DFT results

* D024 TiPd3, Bi atom occupying a Ti lattice site (site 2 of 2), 1 in 12: PBEsol (remark: doubtful: the average over energy may be far from the value at the Fermi level itself, and can even change the other way) electronic density of states near the Fermi level (within about 0.4 eV) 0.442 states/eV per atom
* Hf5Ge3N (space group #193), neutral C interstitial defect, 36-atom cell: r2SCAN electronic density of states near the Fermi level (within about 0.4 eV) 0.351 states/eV per atom
* SrRh2SiGe (space group #67), As atom occupying a Si lattice site, 1 in 6: PBEsol electronic density of states near the Fermi level (within about 0.4 eV) 0.539 states/eV per atom
* FeCo2Ni2 (space group #2): SOGGA electronic density of states near the Fermi level (within about 0.4 eV) 1.138 states/eV per atom, spin polarisation in the vicinity of the Fermi level -55.17 %, highest spin moment of any atom 2.484 μ_B
* Ba2Mg17 (space group R-3m), neutral Mg vacancy (10-fold site), 38-atom cell: PBEsol electronic density of states near the Fermi level (within about 0.4 eV) 0.542 states/eV per atom
* NbCrGaC (space group #186), Si atom occupying a C lattice site, 1 in 8: rev-vdW-DF2 electronic density of states near the Fermi level (within about 0.4 eV) 0.660 states/eV per atom
* Ti5Sn2 (space group #12): HSE06 electronic density of states near the Fermi level (within about 0.4 eV) 0.681 states/eV per atom
* Nb9Mo7 (space group #221): PBEsol electronic density of states near the Fermi level (within about 0.4 eV) 0.743 states/eV per atom